First-principles data

amorphous Zn57Al32Sn11 oxide | r2SCAN+rVV10 (remark: a learned potential made the glass) | density 4.855 g/cc | elastic modulus 102 GPa | mean coordination of the cations 4.40 | mean bond length 1.934 angstrom | ΔE_form -2.16 eV/atom
amorphous Hf0.63Zr0.27Y0.1O1.95 | r2SCAN meta-GGA (remark: a learned potential made the glass) | ε_s 21.7
amorphous Zr0.54Al0.46O1.77 | r2SCAN with HSE06's shift (remark: a learned potential made the glass) | calculated E_g (Tauc) 5.34 eV | refractive index n at λ = 633 nm 1.987
amorphous Ti0.45Ta0.38Ba0.17O2.02 | r2SCAN meta-GGA (remark: a learned potential made the glass) | ε_s 24.7
amorphous Ge5Si23Te72 | r2SCAN+rVV10 (remark: a learned potential made the glass) | density 4.725 g/cc | elastic modulus 17.9 GPa | average coordination number 2.62 | mean bond length 2.601 angstrom | ΔE_form 0.0376 eV/atom
amorphous Ge0.44Ti0.37Si0.19O2 | r2SCAN+rVV10 (remark: a learned potential made the glass) | density 3.275 g/cc | elastic modulus 54.1 GPa | mean coordination of the cations 4.28 | mean bond length 1.763 angstrom | ΔE_form -2.51 eV/atom
amorphous Si0.57Sc0.29Al0.14O1.785 | r2SCAN meta-GGA (remark: a learned potential made the glass) | energy of formation per atom -3.132 eV/atom
amorphous Ge21Se47S20Te12 | r2SCAN meta-GGA (remark: a learned potential made the glass) | ε_s 9.97
amorphous Hf0.54Al0.46OxNy (N/(N+O) = 0.11) | r2SCAN+rVV10 (remark: a learned potential made the glass) | density 7.025 g/cc | elastic modulus 149 GPa | mean coordination of the cations 5.35 | mean bond length 1.999 angstrom | ΔE_form -3.25 eV/atom
amorphous Si0.95N0.05 (ρ = 2.368 g/cm³) | r2SCAN with HSE06's shift (remark: a learned potential made the glass; this method failed a lab check: refractive index) | refractive index n at λ = 633 nm 4.178
amorphous La0.6Ga0.4O1.5 | r2SCAN meta-GGA (remark: a learned potential made the glass) | ε_s 20.7
amorphous C0.54Si0.36H0.1 (ρ = 2.649 g/cm³) | r2SCAN meta-GGA (remark: a learned potential made the glass) | ε_s 11.0
amorphous Ge40Se23Te37 | r2SCAN with HSE06's shift (remark: a learned potential made the glass; this method failed a lab check: Tauc gap, between like materials) | calculated E_g (Tauc) 0.591 eV
amorphous Ga28Ge8Se44Si20 | r2SCAN meta-GGA (remark: a learned potential made the glass) | ε_s 12.9
amorphous Sn₁₈.₈Zn₁₄.₉Ga₅.₅O₆₀.₈ | r2SCAN+rVV10 (remark: a learned potential made the glass) | density 6.163 g/cc | elastic modulus 117 GPa | mean coordination of the cations 5.16 | mean bond length 2.023 angstrom | ΔE_form -1.74 eV/atom
amorphous Hf58Zr25Al12Sc5 oxide | r2SCAN meta-GGA (remark: a learned potential made the glass) | ε_s 18.8
amorphous Si38H33N29 at 2.060 g/cm³ | r2SCAN meta-GGA (remark: a learned potential made the glass) | ε_s 6.88
amorphous Al0.71Si0.18B0.11O1.59 | r2SCAN meta-GGA (remark: a learned potential made the glass) | ε_s 6.82
amorphous Hf0.86Zr0.14OxNy (N/(N+O) = 0.12) | r2SCAN with HSE06's shift (remark: a learned potential made the glass) | calculated E_g (Tauc) 4.14 eV | refractive index n at λ = 633 nm 2.224
amorphous In0.38Sn0.24Zn0.21Hf0.17O1.6 | r2SCAN+rVV10 (remark: a learned potential made the glass) | density 7.094 g/cc | elastic modulus 118 GPa | mean coordination of the cations 5.54 | mean bond length 2.099 angstrom | ΔE_form -2.11 eV/atom
amorphous Si52C26N22 at 2.843 g/cm³ | r2SCAN with HSE06's shift (remark: a learned potential made the glass; this method failed a lab check: refractive index) | refractive index n at λ = 633 nm 2.775
amorphous Si58H42 at 2.069 g/cm³ | r2SCAN with HSE06's shift (remark: a learned potential made the glass; this method failed a lab check: refractive index) | refractive index n at λ = 633 nm 3.398
amorphous Hf0.65La0.35OxNy (N/(N+O) = 0.5) | r2SCAN+rVV10 (remark: a learned potential made the glass) | density 8.376 g/cc | elastic modulus 113 GPa | mean coordination of the cations 5.76 | mean bond length 2.274 angstrom | ΔE_form -2.68 eV/atom
amorphous Ta64Ti31Hf5 oxide | r2SCAN with HSE06's shift (remark: a learned potential made the glass) | calculated E_g (Tauc) 4.38 eV | refractive index n at λ = 633 nm 2.164